Calculated properties

When W substituting for Si at the coincidence interface of tetragonal WSi$_{2}$(110) with Ti-terminated TiN(111) (single antisite per 0.71 nm², domain-matched 4:9 in surface cells, rotated 0.2°, residual strain of 1.2% and 0.4% in the TiN) is calculated with DFT (PBEsol) (remark: not checked against measurements; an idealized interface, with no sites tried inside the TiN), the E$_{seg}$ at the most stable segregation site, relative to a substitutional site in bulk WSi$_{2}$ (negative if bound) is -2.45 eV.
When Cl substituting for W at the (112)[1-10] symmetric tilt grain boundary in C11b WSi2 (one solute atom per 0.82 nm²) is calculated with RPBE (remark: not checked against measurements; the solute relaxes over 1 Å off that site), the E$_{seg}$ at the most stable segregation site, relative to a substitutional site in bulk WSi$_{2}$ (negative if bound) is -1.77 eV.
When S substituting for Si at the coincidence interface of tetragonal WSi2(110) with Si-terminated 3C-SiC(111) (solute at the most open of the Si sites, 0.71 nm² of interface per solute, matching 4:9 surface unit cells, rotated 0.2°, SiC at -1.7% and -2.5% strain) is calculated with r2SCAN meta-GGA (remark: not checked against measurements; an idealized interface, with no sites tried inside the SiC), the segregation energy E$_{seg}$ (zero: solute substituting in bulk WSi$_{2}$, negative: bound) is -2.79 eV.